DFT results

SevenNet-l3i5 (machine-learned potential) gives HfTiS4 [P21212] a bulk modulus B of 77 GPa.
HSEsol gives AlIn2Sb3(11-20) surface [P3m1] (4.5 Å film) an IP of 5.4 eV.
r2SCAN meta-GGA predicts that a 2D sheet of GeSb2SeTe3 [R3m] (2 layers) (remark: doubtful) has an IP of 5.2 eV.
DFT (PBE) gives the (11-20) surface of PdSe [P63/mmc] (3.9 Å film) a surface formation energy of 0.4 J m⁻².
PBE+D3 predicts that a neutral bismuth-on-antimony antisite defect in kyawthuite (bismuth antimonate) (36-atom cell, from the pure elements) (remark: doubtful: it includes the strain energy of another functional's geometry) has an E_f of 2.3 eV.
rev-vdW-DF2 gives titanium(III) nitride(110) surface (8.9 Å film) (remark: doubtful: it includes the strain energy of another functional's geometry) a surface formation energy of 3.0 J m⁻².
SevenNet-l3i5 (machine-learned potential) predicts that a neutral missing oxygen atom in O3-RhNaO2 (under -3% of biaxial strain in the (0001) plane, 28-atom cell, from the pure elements) has an E_f of 3.1 eV.
DFT (PBE) predicts that copper(001) surface (5.5 Å film) has a near-Fermi-level density of states (DOS, window half-width ≈ 0.2 eV) of 0.328 states/eV per atom.
WC gives PbSi2C3 [P63mc] a calculated largest gap near EF of 0.397 eV and a calculated HOMO-LUMO energy gap ΔEHL of 0.397 eV.
DFT-LDA gives the (010) surface of monoclinic HfO2 [P21/c] (5.2 Å film) an IP of 4.0 eV.
DFT (PBEsol) predicts that a substitutional indium impurity at the cadmium site (site 2 of 5) in ordered CdS0.2Se0.8 [Cm] (1 in 15) (remark: doubtful: the moment doesn't fit the electron count, so bands are partly filled on this k-mesh) has a total spin moment ms of the cell of 0.549 μ_B and a largest local magnetic moment (spin contribution) of 0.066 μ_B.
PBE+rVV10L predicts that pyrite-type CdS2(001) surface [Pa-3] (15.7 Å film) has an IP of 5.0 eV.